DFT results

Task: estimate the r2SCAN meta-GGA result for Ag2F8SrZn (space group P-1, No. 2).
Answer: m_e* (DOS) 9.3 m0, effective DOS N_c (T = 300 K) 7.2e+20 per cm³, spacing of the two lowest conduction bands in the spin channel of the CBM 0.01 eV, effective mass of a hole (m*_h) 8.9 m0, density-of-states mass m_d* for holes 10 m0 and effective density of states in the valence band at 300 K 8.5e+20 per cm³

Task: estimate the r2SCAN meta-GGA result for Cu5O8Zn (space group F-43m, No. 216).
Answer: m_e* (DOS) 2.4 m0, effective DOS N_c (T = 300 K) 9.1e+19 per cm³, spacing of the two lowest conduction bands in the spin channel of the CBM 0.43 eV, effective mass of a hole (m*_h) 2.6 m0, density-of-states mass m_d* for holes 8.7 m0 and effective density of states in the valence band at 300 K 6.4e+20 per cm³

Task: estimate the r2SCAN meta-GGA result for GdCmV2O8 (space group I-4m2).
Answer: m_e* (DOS) 0.88 m0, effective DOS N_c (T = 300 K) 2.1e+19 per cm³, spacing of the two lowest conduction bands in the spin channel of the CBM 0.58 eV, energy separation to the opposite-spin conduction band minimum 0.04 eV, effective mass of a hole (m*_h) 12 m0 and density-of-states mass m_d* for holes 11 m0

Task: estimate the r2SCAN+U+rVV10 result for CoS2O6F2 (cobalt(II) fluorosulfate) (space group P-3, No. 147).
Answer: m_e* (DOS) 9.3 m0, effective DOS N_c (T = 300 K) 7.2e+20 per cm³, spacing of the two lowest conduction bands in the spin channel of the CBM 0.97 eV, energy separation to the opposite-spin conduction band minimum 1.80 eV, effective mass of a hole (m*_h) 6.3 m0 and density-of-states mass m_d* for holes 10 m0